Within r2SCAN+rVV10, a capacitor at V = 0 (film: wurtzite Al0.67Sc0.33N (0001), both electrodes: TaC (111) with C termination) (monodomain film with 8 cation planes and abrupt contacts, minority cation ordered in zigzag chains, mismatch taken up by straining the rocksalt TaC, contact at the head end of P) (remark: not checked against measurements) is found to have an areal density of Sc(film)–Ta(electrode) contacts of 10.9 per nm², a d_min(Sc_film–Ta_electrode) of 3.63 Å and a mean contact distance between the film's scandium and the electrode's tantalum atoms of 3.64 Å.
a shorted MIM capacitor with a wurtzite Al0.67Sc0.33N(0001) dielectric and Ta(110) electrodes (8 cation planes thick, ordered alloy with zigzag chains of the rarer cation, bcc Ta strained to fit the film, single domain, at the interface that the polarization points toward) was studied in r2SCAN+rVV10 (remark: not checked against measurements; the electrode is strained by up to 5.2%; an interface reacted), where its areal density of Sc(film)–Ta(electrode) contacts equals 14.5 per nm², its d_min(Sc_film–Ta_electrode) equals 3.04 Å and its mean contact distance between the film's scandium and the electrode's tantalum atoms equals 3.40 Å.